Calculated properties

1. (101) tetragonal Cs₂SbICl₅ surface in P4/mmm, #123: r2SCAN surface energy 0.08 J/m2
2. rhombohedral BeCoS₂ in R3m, #160: r2SCAN volume 16.2 Å³/atom
3. triclinic BaCo₂GeO₆ in P1̄, #2: r2SCAN+U density 5.62 g/cm³, energy above competing phases 44 meV/atom
4. triclinic CaNb₂S₆ in P1, #1: r2SCAN density 3.52 g/cm³, energy above competing phases 84 meV/atom, cohesive energy 4.92 eV/atom, states at Fermi level 0.10 per eV per atom
5. Co6PdPt in Fm-3m: r2SCAN magnetic moment 1.58 μB/atom
6. LiV2O4 in Fd-3m, element: Li: r2SCAN+U mean binding energy of Li in the voids 2.40 eV, mean voltage on filling with Li 2.40 V, swelling on filling with Li 2.4 %, energy above rivals once filled with Li 6 meV per atom, largest strain on filling it with Li 2.0 %
7. NiZrSe5 in I4/mmm: r2SCAN+rVV10 volume 21.1 Å³/atom
8. (102) tetragonal Y₃SiH₄ surface in P4/mmm, #123: r2SCAN surface energy 0.92 J/m2
9. monoclinic IrCuSi₂ in C2/m, #12: r2SCAN volume 14.1 Å³/atom
10. (110) tetragonal Cs₂Au₂Hg surface in I4/mmm, #139: r2SCAN surface energy 0.06 J/m2
11. cubic MgRu₂Sb in Fm3̄m, #225: r2SCAN+rVV10 density 9.55 g/cm³, cohesive energy 4.74 eV/atom, states at Fermi level 0.347 per eV per atom
12. monoclinic Sc₄ZrO₂N₄ in C2/m, #12: r2SCAN volume 12.3 Å³/atom
13. FePdP in Pnma, double counting: fixed, bands: r2scan, kelvin: 600: r2SCAN+DMFT at 600 K with a fixed double counting magnetic ions' share of the states at the poorer edge of the gap by DMFT, taken as 0 if there is no gap or a wide band sets it 0.00 %
14. cubic Be₇SiB₂C₂ in Fd3̄m, #227: r2SCAN bulk modulus 187 GPa
15. monoclinic ZnAl₂SnO₅ in C2/m, #12: r2SCAN+rVV10 formation energy -2.52 eV/atom
16. triclinic Sc₃AsO₆ in P1̄, #2: r2SCAN+rVV10 calculated band gap 3.29 eV
17. (112̄0) trigonal ZrMnBe₂B₂ surface in P3̄m1, #164: r2SCAN work function 4.45 eV
18. monoclinic BaSrCu₂S₃ in P2₁, #4: r2SCAN calculated least direct gap 1.25 eV
19. (011̄8) rhombohedral Cr₃TeSe₂ surface in R3̄m, #166: r2SCAN+rVV10 work function 4.23 eV
20. Ir4Si3 in R-3m: r2SCAN formation energy -0.66 eV/atom
21. monoclinic ordered Sn₀.₈Si₀.₂ in C2/c, #15: r2SCAN formation energy 0.08 eV/atom
22. orthorhombic Mn₃WN₄ in Pmn2₁, #31: r2SCAN magnetic moment 0.00 μB/atom
23. monoclinic HgIn₂Te₃I₂ in C2, #5: HSE06 calculated least direct gap 1.85 eV
24. Pt4Si in Cmmm: r2SCAN formation energy -0.47 eV/atom